First-principles data

Within ωB97X-D3(BJ), gaseous NbF3Cl2⁺ (doublet, cation of: dichlorotrifluoroniobium) is found to have a Hirshfeld charge on the Nb atom of 1.17 e, a least positive Hirshfeld charge on one F atom of -0.14 e, a most positive Hirshfeld charge on one F atom of -0.12 e, a least positive Hirshfeld charge on one Cl atom of 0.11 e, a most positive Hirshfeld charge on one Cl atom of 0.12 e and a Hirshfeld spin population on the Nb atom of 0.00.

Within HSE06 + Boltzmann transport with a constant relaxation time, Ge2Re (C2/m) (structure optimized with r2SCAN, axes chosen so that a > c > b) (remark: the same calculation in r2SCAN missed its lab check on Hall coefficients for a constant mean free path; a component's sign depends on the scattering that is assumed; so anisotropic that a polycrystal's value can lie far from the mean) is found to have an ordinary weak-field Hall coefficient at 295 K (negative if electron-like) (averaged over directions) of -5.50 ×10⁻¹⁰ m³/C.

The reaction C2H2N3* + H* → triazole at a full inhibitor layer of 1,2,4-triazole (bound by triazole + OH* → C2H2N3* + H2O; 3.4 per nm²) on amorphous SiO2 surface with an OH density of 4.1 nm⁻² (surface cell area 1.45 nm²) was studied in transition-state theory on HSE06-D3(BJ)//r2SCAN+rVV10 (remark: r2SCAN+rVV10 missed its lab check on layers' densities and losses; a lower path may exist; one patch of a glass that a learned potential made; the products lie above the transition state; the slab has a lower form), where its Arrhenius activation energy of the forward reaction (250 °C) equals 0.97 eV and its log10 of the rate constant of the forward reaction in s⁻¹ (250 °C) equals 3.2.

An ordered monolayer of the phosphonic acid C4H11O3P (R-PO(OH)2 → RPO3H* + ½ H2, R = butyl) on clean Ag(111) (3.97 × 10¹⁴ molecules/cm², 2 per cell) was studied in optB88-vdW on rev-vdW-DF2 geometries (remark: not checked against measurements; noisy by about 0.05 eV), where its work function of the uncoated surface equals 4.81 eV.

gaseous TaH((CH3)3CNH)(N(CH3)2)3 was studied in ωB97X-D3(BJ), where its dipole moment equals 1.85 D.

Within harmonic transition-state theory on optB88-vdW//rev-vdW-DF2, the bond scission of adsorbed Mo(CH3)Cl that gives Mo(CH3)* and Cl* on molybdenum (321) (remark: the same calculation in rev-vdW-DF2 missed its lab check on barriers) is found to have a log10 of the forward rate constant in s⁻¹ (200 °C) of 12.4, a log10 of the forward rate constant in s⁻¹ (300 °C) of 12.4, a log10 of the forward rate constant in s⁻¹ (400 °C) of 12.5 and a log10 of the backward rate constant in s⁻¹ (300 °C, per site at unit coverages) of 9.7.

Within ωB97M-V//ωB97X-D3(BJ), the gas-phase dissociation AlHMe2 → AlMe2 + H (remark: not checked against measurements) is found to have a bond dissociation energy at 0 K of 3.69 eV.

Within optB86b-vdW, a parallel bilayer of PtSe2 in AbC CaB stacking (sites lettered from the bottom, anions in capitals) (remark: not checked against measurements; sensitive to the choice of valence shells) is found to have an energy relative to AbC AbC stacking of 137.52 meV per unit cell and an interlayer spacing between the facing atomic planes of 3.678 Å.

the gas-phase reaction BiCl2(SH) → BiCl2 + SH was studied in PBE0-D3(BJ), where its Bi-S distance to the leaving ligand in the reactant equals 2.497 Å, its total Wiberg-Mayer bond order to the leaving ligand equals 0.98, its relaxed force constant of the bond that breaks equals 172 N/m, its Bader charge on the leaving ligand in the reactant equals -0.35 e and its electronic dissociation energy to unrelaxed fragments equals 253 kJ/mol.

Al0.67Sc0.33N in the flat-layer P6_3/mmc-type hexagonal structure (planarity imposed), 16.7% of cation sites occupied by In (fully relaxed Al24Sc16In8N48 supercell, one special quasi-random structure) was studied in r2SCAN+rVV10, where its effective coordination number of N equals 4.4 and its mean bond length of N equals 2.051 Å.

A missing silicon atom in zircon-type HfO4Si (total spin moment of 2 μB in the -2 charge state and 1 μB in the -3 charge state) was studied in HISS (remark: one charge is never the lowest (negative U); the spin is unsure), where its mass-weighted displacement ΔQ between the charge states (-2/-3) equals 4.64 amu^½ Å and its largest displacement of an atom between the charge states (-2/-3) equals 0.27 Å.

An O atom (bonded to 3 Ga; 3.04 Å from the defect) at an O vacancy (charge 0; the missing O was bonded to 1 In, 1 Ga and 1 Zn; nearest metals In at 1.6 Å, Ga at 1.7 Å, Zn at 2.2 Å, Zn at 3.0 Å and Ga at 3.6 Å) in amorphous InGaZnO4 (a-InGaZnO4) was studied in LAK on r2SCAN geometries (remark: such values missed their lab check; a learned potential made the glass), where its quadrupole coupling C_Q of ¹⁷O equals 5.88 MHz.

An O atom (neighbours Zn at 1.99 Å (which has 4 O), Zn at 1.99 Å (4 O), Zn at 1.99 Å (4 O), In at 2.28 Å (6 O); H at 2.17 Å; 2.17 Å from the defect) at interstitial H (charge 0; as H on metal; nearest metals Zn at 1.7 Å, In at 2.0 Å, Zn at 2.3 Å, In at 2.8 Å and In at 2.9 Å) in amorphous In-Zn-O with In:Zn = 1:2 was studied in HSE06 on r2SCAN geometries (remark: a learned potential made the glass; the structure isn't a minimum in HSE06; this form is never the stable one in HSE06), where its net s spin on the atom (in its PAW sphere) equals 0.006 electrons and its net p spin on the atom (in its PAW sphere) equals 0.167 electrons.

Within r2SCAN+rVV10, the etch step (*Ge)2(*GeH)SiF + HF(g) + H2O(g) → (*Ge)(*GeH)SiF2 + *GeH + H2O(g) (HF breaking the Si-Ge back bond, with H2O as the proton's relay; Ge in place of three of the site's Si neighbours) on Si(100)-(2×1) passivated with one H per dimer atom (two per dimer) (1.18 nm² supercell) (remark: the saddle covers only a later part of the step) is found to have a Si-F distance at the transition state (a bond that the reaction forms) of 1.64 Å, a O-H distance at the transition state (a bond that the reaction forms) of 0.98 Å, a Ge-H distance at the transition state (a bond that the reaction forms) of 1.92 Å, a F-H distance at the transition state (a bond that the reaction breaks) of 1.69 Å, a O-H distance at the transition state (a bond that the reaction breaks) of 1.14 Å and a Si-Ge distance at the transition state (a bond that the reaction breaks) of 3.15 Å.

Within r2SCAN, the Σ13 (431)[-111] STGB of CsCl-type IrAl (remark: not checked against measurements) is found to have a work of separation of 3.13 J/m².

Within LAK on r2SCAN geometries, a Zn atom (bonded to 5 O; to 4 O without the defect; 3.03 Å from the defect) at interstitial H (charge -1; as H on metal; nearest metals Zn at 1.6 Å, Zn at 1.9 Å, In at 2.9 Å, Zn at 3.0 Å and Zn at 3.0 Å) in amorphous In-Zn-O with In:Zn = 1:3 (remark: such values missed their lab check; a learned potential made the glass; usually not the lowest form at this charge) is found to have a quadrupole coupling C_Q of ⁶⁷Zn of -18.8 MHz.

Within HSE06, an O vacancy (charge +1; the missing O was bonded to 3 Ga; nearest metals Ga at 1.5 Å, Ga at 2.4 Å, Ga at 2.7 Å, Ga at 2.8 Å and Ga at 3.1 Å) in amorphous In-Ga-O with In:Ga = 1:5 (remark: not checked against measurements; a learned potential made the glass; it may ionize in a larger cell) is found to have an energy relative to the mean of the two neighbouring charge states (positive if this form is never stable) of 0.60 eV.

An In atom (bonded to 4 O at 2.04 to 2.15 Å) in In-Ga-Zn oxide (amorphous, 4:2:3 metal atomic ratio) (non-defective cell, melt-quench realization 4) was studied in HSE06 on r2SCAN geometries (remark: such values missed their lab check, which had only other elements; a learned potential made the glass), where its quadrupole coupling C_Q of ¹¹⁵In equals -226 MHz.

Within r2SCAN, a Zn atom (bonded to 5 O; to 4 O without the defect; 2.33 Å from the defect) at interstitial H (charge -1; as a hydroxyl; nearest metals Zn at 2.3 Å, Zn at 2.3 Å, Zn at 2.5 Å, In at 2.6 Å and Ga at 2.7 Å) in In-Ga-Zn oxide (amorphous, 5:1:6 metal atomic ratio) (remark: not checked against measurements; a learned potential made the glass; it may ionize in a larger cell; metals trap two of the electrons, and in HSE06 such forms are almost never as stable as charge +1; includes a lasting rearrangement of the glass; without the cell's charged background, about 0.2 eV higher per unit of positive charge; with the core hole its sign may differ) is found to have an initial-state Zn 1s binding-energy shift (relative to its element's mean in the defect-free film) of -0.12 eV and an initial-state Zn 1s binding-energy shift (relative to the same atom without the defect) of -0.37 eV.

Within r2SCAN, an O atom (bonded to 3 In and 1 Zn; 2.56 Å from the defect) at interstitial H (charge +1; as a hydroxyl; nearest metals Ga at 2.4 Å, In at 2.6 Å, In at 2.7 Å, In at 2.8 Å and In at 3.1 Å) in In-Ga-Zn oxide (amorphous, 2:1:3 metal atomic ratio) (remark: not checked against measurements; a learned potential made the glass; without the cell's charged background, about 0.2 eV higher per unit of positive charge; with the core hole its sign may differ) is found to have an initial-state O 1s binding-energy shift (relative to its element's mean in the defect-free film) of 0.43 eV and an initial-state O 1s binding-energy shift (relative to the same atom without the defect) of 0.04 eV.

An O atom (bonded to 1 In and 3 Zn; 3.97 Å from the defect) at interstitial H (charge -1; as H on metal; nearest metals In at 1.8 Å, In at 1.9 Å, Zn at 2.2 Å, Zn at 2.9 Å and Zn at 3.2 Å) in In-Ga-Zn oxide (amorphous, 1:1:2 metal atomic ratio) was studied in HSE06 on r2SCAN geometries (remark: such values missed their lab check; a learned potential made the glass; usually not the lowest form at this charge; includes a lasting rearrangement of the glass), where its quadrupole coupling C_Q of ¹⁷O equals 4.36 MHz.

gaseous GeCl3 (name: trichlorogermyl radical) was studied in binary-encounter-Bethe (BEB) theory on Hartree-Fock orbitals with an ωB97M-V threshold (remark: not checked against measurements), where its total electron-impact ionization cross section at 10 eV equals 0.0321 Å², its total electron-impact ionization cross section at 12 eV equals 0.219 Å², its total electron-impact ionization cross section at 15 eV equals 1.27 Å², its total electron-impact ionization cross section at 20 eV equals 4.30 Å², its total electron-impact ionization cross section at 30 eV equals 8.29 Å² and its total electron-impact ionization cross section at 50 eV equals 11.4 Å².

Within PBE0-D3(BJ)//ωB97X-D3(BJ), the gas-phase dissociation AsClBr → AsCl + Br (remark: not checked against measurements) is found to have a bond dissociation energy at 0 K of 2.69 eV.

The reaction C3H9Si* + H2 → C3H10Si + H* at a full inhibitor layer of (dimethylamino)trimethylsilane (bound by SiMe3(NMe2) + H* → SiC3H9* + C2H7N; 3.9 per nm²) on amorphous Ta2O5 with 4.7 OH per nm² (1.27 nm² cell, gas at 10 Pa) was studied in transition-state theory on r2SCAN+rVV10 (remark: this method missed its lab check on layers' densities and losses; one patch of a glass that a learned potential made; the loss may only thin the layer; the slab has a lower form; with estimated vibrations), where its log10 of the net rate per site in s⁻¹, ignoring competing reactions (150 °C) equals -25.4, its log10 of the net rate per site in s⁻¹, ignoring competing reactions (250 °C) equals -20.1, its log10 of the net rate per site in s⁻¹, ignoring competing reactions (350 °C) equals -16.5 and its log10 of the net rate per site in s⁻¹, ignoring competing reactions (450 °C) equals -13.9.